[HSE12s] ScPt5Pd2 (No. 12), nickel dopant on a platinum site (next to 8 Pt and 4 Sc), 1/20 substitution: mean density of states in a window of roughly ±0.4 eV centred on EF = 0.499 states/eV per atom, near-EF spin polarization = -23.07 %, total magnetic moment per cell = 6.181 μB, highest spin magnetic moment among all atomic sites = 1.576 μB
[rev-vdW-DF2] Sc3Ir2CoSn3 (P-62m), neutral Sn-on-Ir antisite, 27-atom cell: near-EF spin polarization = -1.13 %, total magnetic moment per cell = 0.296 μB, highest spin magnetic moment among all atomic sites = 0.171 μB
[PBEsol] Ru3Ga2Al (Cmmm), (010) surface, 6.3 Å film: WF = 4.7 eV
[EV93] VPd5Cu4 (P4/mmm), (110) surface, 8.5 Å film: WF = 4.2 eV
[HSE06] LiSrAs (Pnma), (010) surface, 11.2 Å film: E_vac − E_CBM = 1.8 eV
[PBEsol] orthorhombic AgCNS, iron dopant on a silver site, 1/8 substitution: ΔE_sub = 0.8 eV
[TASK] thallium pentaphosphide (No. 26), selenium dopant on a phosphorus site (site 4 of 8), 1/20 substitution: calculated largest Eg near the Fermi energy = 0.787 eV, calculated HOMO-LUMO gap = 0.000 eV
[LDA] IrCuAl2 (No. 67): mean density of states in a window of roughly ±0.4 eV centred on EF = 0.096 states/eV per atom
[r2SCAN+rVV10] Ni3AuInBi (P3m1), Pb substituting for In, 1 in 6: ΔE_sub = 1.0 eV
[HSE06] Mn3Sn2, (10-11)-oriented film, approx. thickness 9 Å, Ga instead of the outermost Sn (remark: doubtful: the result may owe much to the strain of another method's geometry): magnetic moment per atom = 2.1 μB per atom
[r2SCAN] Cr4AuGaC2 (No. 187): mean density of states in a window of roughly ±0.2 eV centred on EF = 0.963 states/eV per atom, polycrystalline shear modulus in the Voigt-Reuss-Hill approximation = 92.44 GPa, polycrystalline Young's modulus (Hill) = 241.6 GPa, C11 = 350.7 GPa, C12 = 120.8 GPa, C13 = 147.4 GPa
[HSE06] PbC2N2S2 (C2/c), neutral N vacancy, 28-atom cell: mean outward relaxation of the nearest neighbours around the defect = -1.041 angstrom, largest atomic shift in the host crystal = 1.128 angstrom